Computed values

Task: estimate the PBEsol result for RbPdF6 (R-3m).
Answer: calculated E$_g$ 0.00 eV

Task: estimate the r2SCAN result for BC8 Si (uniaxial [001] strain of +3.6%, laterally clamped).
Answer: average distance from each atom to its closest neighbor 2.329 Å, minimum distance from Si to its nearest neighbors 2.329 Å and largest Si–ligand distance in the first coordination shell 2.446 Å

Q: What does PBEsol give for Au2ZnSiSe4 (Pmn21) (-2% uniaxial strain along [001])?
A: The volume per atom is 23.0 Å^3/atom.

Task: estimate the HSE06 result for triclinic Au$_2$BaSiS$_3$Se (P1, #1) (P1 site ordering, fraction of unlike pairs = 40%).
Answer: formation enthalpy -0.93 eV per atom

Task: estimate the r2SCAN result for Sc3BP4 (R3m).
Answer: formation enthalpy -0.63 eV per atom

Q: What does PBEsol give for GaMo$_2$C MAX phase?
A: The average DOS within approximately ±0.2 eV of the Fermi level is 0.553 states/eV per atom.

Task: estimate the SevenNet-0 (machine-learned potential) result for rhombohedral mercury iridium fluoride HgIrF$_6$ (R-3, #148).
Answer: compression modulus 12 GPa

Task: estimate the r2SCAN result for rhombohedral CGe$_{11}$Si$_2$ (R3m, #160).
Answer: volume per atom 20.9 Å^3/atom

Task: estimate the PBEsol result for trigonal ordered In$_{0.5}$Ga$_{0.25}$Al$_{0.25}$P (P3m1, #156).
Answer: cell length a 3.994 Å, c-axis lattice parameter 13.18 Å, theoretical density 4.105 g/cm^3 and average distance from each atom to its closest neighbor 2.422 Å

Q: What does r²SCAN+SOC give for orthorhombic Sn$_2$GeC$_5$ (Imm2, #44)?
A: The formation enthalpy is 1.00 eV per atom.

Q: What does PBEsol+DMFT give for trigonal vanadium tin platinum sulfide VSn$_2$PtS$_8$ (P-3m1, #164)?
A: The maximum dynamically screened moment of a d shell in the paramagnetic state is 0.980 μB, the largest instantaneous d-shell moment m$_{inst}$ is 1.913 μB and the quasiparticle mass renormalization is 1.923.

Task: estimate the r2SCAN result for Ni3S (C2/m) (at 10 GPa).
Answer: cell length a 7.782 Å, unit-cell parameter b 3.427 Å, c-axis lattice parameter 6.808 Å, theoretical density 7.812 g/cm^3, average distance from each atom to its closest neighbor 2.176 Å and minimum distance from Ni to its nearest neighbors 2.146 Å

Task: estimate the PBEsol+D3(BJ) result for trigonal cesium zinc bismuth bromide CsZnBiBr$_6$ (P-31c, #163).
Answer: calculated E$_g$^dir 3.545 eV

Task: estimate the vdW-DF result for Ti5Rh3 (Im-3m) (remark: doubtful: it includes the strain energy of another functional's geometry).
Answer: formation enthalpy -0.61 eV per atom

Q: What does HSE03 give for triclinic calcium vanadium chromium fluoride Ca$_2$VCrF$_{10}$ (P-1, #2) (pressurized to 6 GPa)?
A: The highest spin moment of any atom is 2.857 μB.

Task: estimate the r2SCAN result for orthorhombic NiBa$_4$SbO$_8$ (Cmmm, #65).
Answer: cell length a 5.767 Å, unit-cell parameter b 13.10 Å, c-axis lattice parameter 5.755 Å, theoretical density 6.554 g/cm^3 and average distance from each atom to its closest neighbor 2.184 Å